Simulation summary

formula; space group; system; method; remark; result; lab value
NaLiSiH6; P312; -; DD-RSH-CAM; -; "theoretical widest band gap in the vicinity of the Fermi level 4.877 eV; theoretical occupied-unoccupied gap 4.877 eV"; -
Pb2CdSnSe4; R-3m; neutral Cu at an interstitial site, 32 atoms per supercell; HSE06; -; "theoretical widest band gap in the vicinity of the Fermi level 0.437 eV; theoretical occupied-unoccupied gap 0.000 eV"; -
Cs3PS3; R3m; neutral Cs interstitial, 56 atoms per supercell; r2SCAN; -; "theoretical widest band gap in the vicinity of the Fermi level 1.559 eV; theoretical occupied-unoccupied gap 0.784 eV"; -
ordered Rb0.5Li0.5Cl; P4/nmm; -; HSE06; -; "theoretical widest band gap in the vicinity of the Fermi level 6.084 eV; theoretical occupied-unoccupied gap 6.084 eV"; -
CaMgSc4O8; R3m; Ba substituting for Ca, site fraction 1/4; HSE06+SOC; -; "theoretical widest band gap in the vicinity of the Fermi level 5.181 eV; theoretical occupied-unoccupied gap 5.181 eV"; -
Na2LiScCl6; R3; neutral Li-on-Sc antisite defect, 40 atoms per supercell; DD-RSH-CAM; doubtful; theoretical widest band gap in the vicinity of the Fermi level 4.655 eV; -
LiNiF3; R-3; neutral Ni monovacancy (site 2 of 2), 40 atoms per supercell; DD-RSH-CAM; -; "theoretical widest band gap in the vicinity of the Fermi level 6.921 eV; theoretical occupied-unoccupied gap 0.000 eV; total spin magnetic moment of the cell 0.000 Bohr magnetons; maximum local spin moment 1.869 Bohr magnetons"; -
InAl3PAs3; R3m; -; vdW-DF3-opt1; -; "theoretical widest band gap in the vicinity of the Fermi level 1.387 eV; theoretical occupied-unoccupied gap 1.387 eV"; -
Li2Ag2TiS4; I-42m; Zr substituting for Ti, site fraction 1/4; r2SCAN+D3(BJ)-ATM; -; "theoretical widest band gap in the vicinity of the Fermi level 1.806 eV; theoretical occupied-unoccupied gap 1.806 eV"; -
ordered In0.5Ga0.5P; P-4m2; Si substituting for P (next to 4 In), site fraction 1/12; HSE06; -; "theoretical widest band gap in the vicinity of the Fermi level 1.412 eV; theoretical occupied-unoccupied gap 0.000 eV"; undoped In0.5Ga0.5P (alloy, F-43m): band gap 1.9 eV (298 K, direct, random alloy (disordered Ga/In))
montebrasite (LiHAlPO5); -; neutral Al monovacancy (site 1 of 2), 36 atoms per supercell; HSE12s; -; "theoretical widest band gap in the vicinity of the Fermi level 5.693 eV; theoretical occupied-unoccupied gap 0.515 eV; total spin magnetic moment of the cell 3 Bohr magnetons"; -
AgNb3O8; Cm; S substituting for O (site 7 of 8), site fraction 1/24; HSE06; -; "theoretical widest band gap in the vicinity of the Fermi level 3.083 eV; theoretical occupied-unoccupied gap 3.083 eV"; -
Ba2VN3; Cmcm; C substituting for N (6-fold site), site fraction 1/18; r2SCAN; -; "theoretical widest band gap in the vicinity of the Fermi level 0.862 eV; theoretical occupied-unoccupied gap 0.862 eV"; -
HfPtS2Se2; P-3m1; -; HSE06; -; "theoretical widest band gap in the vicinity of the Fermi level 0.954 eV; theoretical occupied-unoccupied gap 0.954 eV"; -
BeCu2SnTe4; I-4; -; r2SCAN; -; "theoretical widest band gap in the vicinity of the Fermi level 0.260 eV; theoretical occupied-unoccupied gap 0.260 eV"; -
Na2Ga2GeS6; Fdd2; neutral Na interstitial, 44 atoms per supercell; BEEF-vdW; -; "theoretical widest band gap in the vicinity of the Fermi level 2.142 eV; theoretical occupied-unoccupied gap 0.296 eV"; undoped Na2Ga2GeS6 (orthorhombic, Fdd2): band gap 3.1 eV